Computed values

Calculations on a surface O atom (bonded to Si, and to Hf of the adsorbate; 0.5 Å below the adsorbate-free surface's top heavy atom; one of 2 alike) beside the adsorbed product of the step O-H* + O-HfI3* → (O)2HfI2* + HI (earlier: HfI4 binds at O-H and loses I as HI) on amorphous SiO2 with 4.1 OH per nm² (coverage 0.69 per nm²) with PBEsol ΔSCF on r²SCAN+rVV10 geometries (remark: its lab check passed, but had no case like this; one small patch, and a learned potential made the glass; the surface is metastable, as it has a lower form; the product may have lower forms) yield a core-level O 1s binding energy (from the vacuum level of the adsorbate-free surface, calibrated to one measured line) of 537.48 eV and a core-level O 1s binding-energy shift (relative to the substrate's own line) of -0.68 eV.